Simulation summary

formula; space group; theory; result
La4Ti5Si4O22; C2/m; DFT-r2SCAN; volume per atom 12.1 Å³ per atom
olivine Fe₂SiS₄; -; DFT-r2SCAN; "phonon mean free path at 50% cumulative lattice thermal conductivity at 300 K (BTE, r2SCAN) 32.0 nm; 4-phonon to total scattering rate ratio for heat-carrying modes (phonon BTE, r2SCAN, 300 K) 5.2 %; κ_L/κ_L,bulk for a grain size of 50 nm (r2SCAN, 300 K) 59.1 %"